Simulation summary

Task: estimate the HSE06 result for a missing Si atom near the interface of SiO₂ with Si(001) (model 3) (8.8 Å into the Si from interface 2, at a site bonded to 4 Si) (remark: one site in one model; one charge is only metastable; this method missed its lab check).
Answer: trap energy ET − EV for the +2/+1 transition, referenced to the Si valence band -0.19 eV, E_CBM(Si) − ε(+2/+1) 1.32 eV, thermodynamic charge-state transition energy (+2/+1) measured from the valence band top of amorphous SiO₂ 3.97 eV and trap depth below the conduction band of amorphous SiO₂, +2/+1 transition 3.50 eV